Calculated properties

We ran r2SCAN+U shifted to the HSE06 gap on mullite-type YMn₂O₅ and found that its direct absorption edge (α = 1 μm⁻¹) is 3.39 eV, its calculated excess of the optical onset over the energy gap is 0.31 eV, its direct absorption edge (α = 10 μm⁻¹) is 3.70 eV, its direct optical absorption coefficient α at λ = 589 nm is 0.00 per μm and its theoretical maximum power conversion efficiency of a 0.5 μm thick solar cell from direct absorption is 2.1 %. When TlHSeO4 [P21/m] is calculated with r2SCAN shifted to the HSE06 gap, the direct absorption edge (α = 1 μm⁻¹) is 5.16 eV, the calculated excess of the optical onset over the energy gap is 0.06 eV, the direct absorption edge (α = 10 μm⁻¹) is 5.50 eV, the direct optical absorption coefficient α at λ = 589 nm is 0.00 per μm and the theoretical maximum power conversion efficiency of a 0.5 μm thick solar cell from direct absorption is 0.0 %. We ran r2SCAN+rVV10 shifted to the HSE06 gap on ScVTe₂O₈ [P2₁/c, No. 14] and found that its direct absorption edge (α = 1 μm⁻¹) is 4.01 eV, its calculated excess of the optical onset over the energy gap is 0.02 eV, its direct absorption edge (α = 10 μm⁻¹) is 4.54 eV, its direct optical absorption coefficient α at λ = 589 nm is 0.00 per μm and its theoretical maximum power conversion efficiency of a 0.5 μm thick solar cell from direct absorption is 0.0 %. We ran r2SCAN+U shifted to the HSE06 gap on Rb₂FeCrF₆ [I4/mmm, No. 139] and found that its direct absorption edge (α = 1 μm⁻¹) is 5.16 eV, its calculated excess of the optical onset over the energy gap is 1.04 eV, its direct absorption edge (α = 10 μm⁻¹) is 5.36 eV, its direct optical absorption coefficient α at λ = 589 nm is 0.00 per μm and its theoretical maximum power conversion efficiency of a 0.5 μm thick solar cell from direct absorption is 0.0 %. We ran r2SCAN+rVV10 shifted to the HSE06 gap on C₁₈H₂₄N₂O₁₀S₂ [P1̄, No. 2] and found that its direct absorption edge (α = 1 μm⁻¹) is 3.95 eV, its calculated excess of the optical onset over the energy gap is 0.00 eV, its direct absorption edge (α = 10 μm⁻¹) is 3.97 eV, its direct optical absorption coefficient α at λ = 589 nm is 0.00 per μm and its theoretical maximum power conversion efficiency of a 0.5 μm thick solar cell from direct absorption is 0.0 %. We ran r2SCAN shifted to the HSE06 gap on Ca2BiO2(AsO4) [Cmc21] and found that its direct absorption edge (α = 1 μm⁻¹) is 4.93 eV, its calculated excess of the optical onset over the energy gap is 0.40 eV, its direct absorption edge (α = 10 μm⁻¹) is 5.63 eV, its direct optical absorption coefficient α at λ = 589 nm is 0.00 per μm and its theoretical maximum power conversion efficiency of a 0.5 μm thick solar cell from direct absorption is 0.0 %. We ran r2SCAN+U shifted to the HSE06 gap on CrSnTaO₆ [P3̄1c, No. 163] and found that its direct absorption edge (α = 1 μm⁻¹) is 4.24 eV, its calculated excess of the optical onset over the energy gap is 0.17 eV, its direct absorption edge (α = 10 μm⁻¹) is 4.93 eV, its direct optical absorption coefficient α at λ = 589 nm is 0.00 per μm and its theoretical maximum power conversion efficiency of a 0.5 μm thick solar cell from direct absorption is 0.0 %. When UBr₃F [C2/m, No. 12] is calculated with r2SCAN+rVV10 shifted to the HSE06 gap, the direct absorption edge (α = 1 μm⁻¹) is 3.14 eV, the calculated excess of the optical onset over the energy gap is 0.10 eV, the direct absorption edge (α = 10 μm⁻¹) is 4.55 eV, the direct optical absorption coefficient α at λ = 589 nm is 0.00 per μm and the theoretical maximum power conversion efficiency of a 0.5 μm thick solar cell from direct absorption is 2.9 %. We ran r2SCAN+U shifted to the HSE06 gap on Rb₃Sr₂UO₆ [C2/m, No. 12] and found that its direct absorption edge (α = 1 μm⁻¹) is 4.01 eV, its calculated excess of the optical onset over the energy gap is 0.35 eV, its direct absorption edge (α = 10 μm⁻¹) is 5.55 eV, its direct optical absorption coefficient α at λ = 589 nm is 0.00 per μm and its theoretical maximum power conversion efficiency of a 0.5 μm thick solar cell from direct absorption is 0.1 %. When Bi₆O₈S [R3̄, No. 148] is calculated with r2SCAN shifted to the HSE06 gap, the direct absorption edge (α = 1 μm⁻¹) is 3.29 eV, the calculated excess of the optical onset over the energy gap is 0.39 eV, the direct absorption edge (α = 10 μm⁻¹) is 3.49 eV, the direct optical absorption coefficient α at λ = 589 nm is 0.00 per μm and the theoretical maximum power conversion efficiency of a 0.5 μm thick solar cell from direct absorption is 2.2 %. When PaI₄ [C2/c, No. 15] is calculated with r2SCAN+rVV10 shifted to the HSE06 gap, the direct absorption edge (α = 1 μm⁻¹) is 2.87 eV, the calculated excess of the optical onset over the energy gap is 0.01 eV, the direct absorption edge (α = 10 μm⁻¹) is 4.42 eV, the direct optical absorption coefficient α at λ = 589 nm is 0.00 per μm and the theoretical maximum power conversion efficiency of a 0.5 μm thick solar cell from direct absorption is 1.9 %. We ran r2SCAN+rVV10 shifted to the HSE06 gap on ordered SrSe₀.₇₅S₀.₂₅ [R3̄m, No. 166] and found that its direct absorption edge (α = 1 μm⁻¹) is 3.70 eV, its calculated excess of the optical onset over the energy gap is 0.61 eV, its direct absorption edge (α = 10 μm⁻¹) is 3.87 eV, its direct optical absorption coefficient α at λ = 589 nm is 0.00 per μm and its theoretical maximum power conversion efficiency of a 0.5 μm thick solar cell from direct absorption is 0.4 %. When KMnO₄ [Pnma, No. 62] is calculated with r2SCAN shifted to the HSE06 gap, the direct absorption edge (α = 1 μm⁻¹) is 3.36 eV, the calculated excess of the optical onset over the energy gap is 0.04 eV, the direct absorption edge (α = 10 μm⁻¹) is 3.42 eV, the direct optical absorption coefficient α at λ = 589 nm is 0.00 per μm and the theoretical maximum power conversion efficiency of a 0.5 μm thick solar cell from direct absorption is 1.9 %. We ran r2SCAN+U shifted to the HSE06 gap on Ba(VO)₂(AsO₄)₂ [Cc, No. 9] and found that its direct absorption edge (α = 1 μm⁻¹) is 3.95 eV, its calculated excess of the optical onset over the energy gap is 0.12 eV, its direct absorption edge (α = 10 μm⁻¹) is 6.00 eV, its direct optical absorption coefficient α at λ = 589 nm is 0.00 per μm and its theoretical maximum power conversion efficiency of a 0.5 μm thick solar cell from direct absorption is 0.1 %. We ran r2SCAN+rVV10 shifted to the HSE06 gap on C₁₆H₄F₁₀N₄ [P1̄, No. 2] and found that its direct absorption edge (α = 1 μm⁻¹) is 3.63 eV, its calculated excess of the optical onset over the energy gap is 0.33 eV, its direct absorption edge (α = 10 μm⁻¹) is 3.98 eV, its direct optical absorption coefficient α at λ = 589 nm is 0.00 per μm and its theoretical maximum power conversion efficiency of a 0.5 μm thick solar cell from direct absorption is 0.8 %. When YHfSbO₆ [P3̄1c, No. 163] is calculated with r2SCAN shifted to the HSE06 gap, the direct absorption edge (α = 1 μm⁻¹) is 5.73 eV, the calculated excess of the optical onset over the energy gap is 0.24 eV, the direct absorption edge (α = 10 μm⁻¹) is 6.08 eV, the direct optical absorption coefficient α at λ = 589 nm is 0.00 per μm and the theoretical maximum power conversion efficiency of a 0.5 μm thick solar cell from direct absorption is 0.0 %. When C₇H₁₁NOS [P1̄, No. 2] is calculated with r2SCAN+rVV10 shifted to the HSE06 gap, the direct absorption edge (α = 1 μm⁻¹) is 5.69 eV, the calculated excess of the optical onset over the energy gap is 0.48 eV, the direct absorption edge (α = 10 μm⁻¹) is 6.27 eV, the direct optical absorption coefficient α at λ = 589 nm is 0.00 per μm and the theoretical maximum power conversion efficiency of a 0.5 μm thick solar cell from direct absorption is 0.0 %. When C₄H₈CuF₂N₂O₂ [P2₁/c, No. 14] is calculated with r2SCAN+rVV10 shifted to the HSE06 gap, the direct absorption edge (α = 1 μm⁻¹) is 4.94 eV, the calculated excess of the optical onset over the energy gap is 1.08 eV, the direct absorption edge (α = 10 μm⁻¹) is 7.03 eV, the direct optical absorption coefficient α at λ = 589 nm is 0.00 per μm and the theoretical maximum power conversion efficiency of a 0.5 μm thick solar cell from direct absorption is 0.0 %. When LaYH₂Cl₄ [P6̄m2, No. 187] is calculated with r2SCAN+rVV10 shifted to the HSE06 gap, the direct absorption edge (α = 1 μm⁻¹) is 5.30 eV, the calculated excess of the optical onset over the energy gap is 0.05 eV, the direct absorption edge (α = 10 μm⁻¹) is 5.67 eV, the direct optical absorption coefficient α at λ = 589 nm is 0.00 per μm and the theoretical maximum power conversion efficiency of a 0.5 μm thick solar cell from direct absorption is 0.0 %. When Ba₂B₅O₉(OH) [P2₁/c, No. 14] is calculated with r2SCAN shifted to the HSE06 gap, the direct absorption edge (α = 1 μm⁻¹) is 7.01 eV, the calculated excess of the optical onset over the energy gap is 0.42 eV, the direct absorption edge (α = 10 μm⁻¹) is 7.95 eV, the direct optical absorption coefficient α at λ = 589 nm is 0.00 per μm and the theoretical maximum power conversion efficiency of a 0.5 μm thick solar cell from direct absorption is 0.0 %. We ran r2SCAN+U shifted to the HSE06 gap on CuMn2Ti3(PO4)6 [P1] and found that its direct absorption edge (α = 1 μm⁻¹) is 4.32 eV, its calculated excess of the optical onset over the energy gap is 0.93 eV, its direct absorption edge (α = 10 μm⁻¹) is 5.59 eV, its direct optical absorption coefficient α at λ = 589 nm is 0.00 per μm and its theoretical maximum power conversion efficiency of a 0.5 μm thick solar cell from direct absorption is 0.2 %. We ran r2SCAN shifted to the HSE06 gap on GdCm(PO₄)₂ [I4̄m2, No. 119] and found that its direct absorption edge (α = 1 μm⁻¹) is 7.32 eV, its calculated excess of the optical onset over the energy gap is 0.30 eV, its direct absorption edge (α = 10 μm⁻¹) is 8.71 eV, its direct optical absorption coefficient α at λ = 589 nm is 0.00 per μm and its theoretical maximum power conversion efficiency of a 0.5 μm thick solar cell from direct absorption is 0.0 %. We ran r2SCAN+U shifted to the HSE06 gap on Sr₂Co(PO₄)₂ [P2₁/c, No. 14] and found that its direct absorption edge (α = 1 μm⁻¹) is 5.67 eV, its calculated excess of the optical onset over the energy gap is 0.74 eV, its direct absorption edge (α = 10 μm⁻¹) is 7.13 eV, its direct optical absorption coefficient α at λ = 589 nm is 0.00 per μm and its theoretical maximum power conversion efficiency of a 0.5 μm thick solar cell from direct absorption is 0.0 %. When SrCaPb₂Cl₈ [P2/m, No. 10] is calculated with r2SCAN+rVV10 shifted to the HSE06 gap, the direct absorption edge (α = 1 μm⁻¹) is 5.00 eV, the calculated excess of the optical onset over the energy gap is 0.50 eV, the direct absorption edge (α = 10 μm⁻¹) is 5.46 eV, the direct optical absorption coefficient α at λ = 589 nm is 0.00 per μm and the theoretical maximum power conversion efficiency of a 0.5 μm thick solar cell from direct absorption is 0.0 %. We ran r2SCAN shifted to the HSE06 gap on RbLiHgF₄ [P2₁/m, No. 11] and found that its direct absorption edge (α = 1 μm⁻¹) is 5.20 eV, its calculated excess of the optical onset over the energy gap is 0.69 eV, its direct absorption edge (α = 10 μm⁻¹) is 5.62 eV, its direct optical absorption coefficient α at λ = 589 nm is 0.00 per μm and its theoretical maximum power conversion efficiency of a 0.5 μm thick solar cell from direct absorption is 0.0 %. When Ag₂S₂O₇ [P1̄, No. 2] is calculated with r2SCAN shifted to the HSE06 gap, the direct absorption edge (α = 1 μm⁻¹) is 5.31 eV, the calculated excess of the optical onset over the energy gap is 1.10 eV, the direct absorption edge (α = 10 μm⁻¹) is 7.26 eV, the direct optical absorption coefficient α at λ = 589 nm is 0.00 per μm and the theoretical maximum power conversion efficiency of a 0.5 μm thick solar cell from direct absorption is 0.0 %. We ran r2SCAN shifted to the HSE06 gap on SrTe₃O₈ [P4₂/m, No. 84] and found that its direct absorption edge (α = 1 μm⁻¹) is 3.90 eV, its calculated excess of the optical onset over the energy gap is 0.18 eV, its direct absorption edge (α = 10 μm⁻¹) is 4.11 eV, its direct optical absorption coefficient α at λ = 589 nm is 0.00 per μm and its theoretical maximum power conversion efficiency of a 0.5 μm thick solar cell from direct absorption is 0.1 %. We ran r2SCAN+rVV10 shifted to the HSE06 gap on C₃₀H₄₀CoN₆ [P1̄, No. 2] and found that its direct absorption edge (α = 1 μm⁻¹) is 4.70 eV, its calculated excess of the optical onset over the energy gap is 0.94 eV, its direct absorption edge (α = 10 μm⁻¹) is 4.75 eV, its direct optical absorption coefficient α at λ = 589 nm is 0.00 per μm and its theoretical maximum power conversion efficiency of a 0.5 μm thick solar cell from direct absorption is 0.0 %. We ran r2SCAN+rVV10 shifted to the HSE06 gap on C₄H₇NO₄ [P2₁, No. 4] and found that its direct absorption edge (α = 1 μm⁻¹) is 6.48 eV, its calculated excess of the optical onset over the energy gap is 0.25 eV, its direct absorption edge (α = 10 μm⁻¹) is 7.01 eV, its direct optical absorption coefficient α at λ = 589 nm is 0.00 per μm and its theoretical maximum power conversion efficiency of a 0.5 μm thick solar cell from direct absorption is 0.0 %. We ran r2SCAN+rVV10 shifted to the HSE06 gap on Gd₃BiO₄Br₄ [Amm2, No. 38] and found that its direct absorption edge (α = 1 μm⁻¹) is 4.97 eV, its calculated excess of the optical onset over the energy gap is 0.10 eV, its direct absorption edge (α = 10 μm⁻¹) is 5.39 eV, its direct optical absorption coefficient α at λ = 589 nm is 0.00 per μm and its theoretical maximum power conversion efficiency of a 0.5 μm thick solar cell from direct absorption is 0.0 %. When K₃Er₂ScSe₆ [C2/m, No. 12] is calculated with r2SCAN+rVV10 shifted to the HSE06 gap (remark: 4f levels left out), the direct absorption edge (α = 1 μm⁻¹) is 3.34 eV, the calculated excess of the optical onset over the energy gap is 0.78 eV, the direct absorption edge (α = 10 μm⁻¹) is 3.47 eV, the direct optical absorption coefficient α at λ = 589 nm is 0.00 per μm and the theoretical maximum power conversion efficiency of a 0.5 μm thick solar cell from direct absorption is 1.6 %. When CaVSeO₆ [P3̄1c, No. 163] is calculated with r2SCAN shifted to the HSE06 gap, the direct absorption edge (α = 1 μm⁻¹) is 2.83 eV, the calculated excess of the optical onset over the energy gap is 0.01 eV, the direct absorption edge (α = 10 μm⁻¹) is 3.08 eV, the direct optical absorption coefficient α at λ = 589 nm is 0.00 per μm and the theoretical maximum power conversion efficiency of a 0.5 μm thick solar cell from direct absorption is 6.5 %.